DFT results

When the loss of NSi2H6 from TiCl3(NSi2H6) to give TiCl3 in the gas phase is calculated with PBE0-D3(BJ)//ωB97X-D3(BJ) (remark: not checked against measurements), the bond dissociation energy D_0 is 3.66 eV.
We ran ωB97M-V//ωB97X-D3(BJ) on the gas-phase dissociation Hf(EtCp)(NMe2)3 → Hf(NMe2)3 + EtCp (remark: not checked against measurements) and found that its bond dissociation energy D_0 is 4.45 eV.
We ran ωB97M-V//ωB97X-D3(BJ) on the loss of CO from Rh(CO)(N2) to give Rh(N2) in the gas phase (remark: not checked against measurements) and found that its bond dissociation energy D_0 is 1.90 eV.
We ran B2GP-PLYP-D3(BJ)//ωB97X-D3(BJ) on the loss of CH3 from CH3CF2 to give CF2 in the gas phase (parent molecule: 1,1-difluoroethyl radical) (remark: not checked against measurements) and found that its bond dissociation energy D_0 is 2.60 eV.